Calculated properties

r2SCAN meta-GGA run on Al7P6Sb (Cm, No. 8), external pressure of 0.5 GPa (remark: doubtful) finished: CBM effective mass = 0.33 mₑ
r2SCAN meta-GGA run on zircon-type ScPO4, uniaxial [100] strain of +2.4%, laterally clamped (remark: doubtful) finished: hole effective mass (harmonic mean over directions) = 2.644 mₑ
DFT (PBEsol) run on TiPt3 (Pmmn, No. 59) (remark: doubtful: two programs disagree under PBEsol) finished: index of refraction n for 589 nm light = 4.665, index of refraction n for 193 nm light = 1.088
DFT-LDA run on TaSe2 (R-3m, No. 166), biaxial ε∥ = -1.6%, (0001) plane finished: calculated band gap Eg = 0.00 eV [observed: unstrained TaSe2 (2H, P63/mmc): band gap 0 eV (a metal, no gap)]
DFT (PBEsol) run on BeMg3Se2Te2 (Pmm2, No. 25) finished: Hill-averaged shear modulus GH = 16.02 GPa, VRH Young's modulus = 43.16 GPa, VRH Poisson's ratio = 0.347, speed of sound (longitudinal, polycrystalline) = 4.221 km/s, transverse acoustic velocity vT in polycrystalline form = 2.045 km/s
DFT (PBEsol) run on Ca2AlGaN2 (P4mm, No. 99) finished: reflectance at 589 nm = 29.16 %, index of refraction n for 589 nm light = 2.595, 589 nm extinction coefficient = 1.315, index of refraction n for 193 nm light = 1.324, 193 nm extinction coefficient = 1.556
r2SCAN meta-GGA run on AuGaS2 (I-42d) (remark: doubtful: two programs disagree under PBEsol) finished: average volume per atom = 21.1 Å3/atom
PET-OMat-S (machine-learned potential) run on ZrTaGaC (P63mc, No. 186) finished: average volume per atom = 15.6 Å3/atom
DFT (PBEsol) run on Sc2SbSe (R-3m, No. 166) finished: stiffness matrix element C13 = 61.49 GPa, stiffness matrix element C33 = 123.6 GPa, stiffness matrix element C44 = 66.81 GPa, VRH Poisson's ratio = 0.257, speed of sound (longitudinal, polycrystalline) = 5.065 km/s, transverse acoustic velocity vT in polycrystalline form = 2.899 km/s
r2SCAN+rVV10 run on MnTe2 (R-3m) finished: magnetic moment per atom = 1.05 μ_B/atom
DFT (PBEsol) run on Pt3PdGe4 (Pm), on the lattice of Pt3NiGe4 finished: Debye temperature from elastic constants = 308.2 K
HSE06 hybrid DFT run on hexagonal Y2O3 (P-3m1, No. 164), uniaxial strain ε = -2.4% along [1-100] finished: average lateral strain = 1.150 %